{"formula": "the gas-phase oxidative addition RhCl(CO)2 + PH3 → RhH(PH2)Cl(CO)2", "xc": "PBE0-D3(BJ)//ωB97X-D3(BJ)", "remark": "the same calculation in ωB97M-V missed its lab check on activation energies", "activation enthalpy at 298 K relative to the separated reactants on the singlet surface [kJ/mol]": -44.0}